Computed values

| Compound | Space group | Case | Method | Remark | Result |
|---|---|---|---|---|---|
| BN | F-43m | Co on B's site, charge +1, spin 1/2, about Cs symmetry, nucleus: N with 4 B at 1.54 to 1.57 Å, 3.97 Å from the atom with the most spin | DD-PBE0 on HSE06 geometries | - | ¹⁴N isotropic hyperfine coupling constant 4.22 MHz; dipolar hyperfine coupling T of ¹⁴N (A∥ = A_iso + 2T) 0.93 MHz; ¹⁴N nuclear quadrupole coupling constant -0.29 MHz; spin-up minus spin-down electron count in the atom's Voronoi cell 0.014 electrons |
| Mo Σ7 (321)[-111] symmetric tilt GB (bcc) containing Y | - | one segregated atom for every 0.93 nm² of boundary | RPBE | only its sign in r2SCAN was checked against measurements | free-surface minus interface segregation energy per solute atom (Rice-Wang, negative = embrittling), with the solute at its as-cleaved surface site -0.72 eV |
| α-cristobalite SiO2(101) surface with a single-silanol density of 4.9 nm⁻² | - | reaction O-H* + Co(acac)3 → O-Co(acac)2* + Hacac (first ligand exchange), lateral cell area of 1.63 nm² | RPBE//r2SCAN+rVV10 | not checked against measurements; a structure isn't fully relaxed | energy of reaction from isolated reactants to isolated products, at the best site identified 1.14 eV |
| C | Fd-3m | Ge on C's site next to interstitial H, net spin 1 μB at charge 0 and 0 μB at charge -1, in a metastable form at charge 0 | r²SCAN | the pair isn't bound at some charges; such values missed their lab check | emission bandwidth at 0 K for electron capture by a center of charge 0 0.25 eV; full width at half maximum of the emission band at 0 K for hole capture at charge -1 0.23 eV |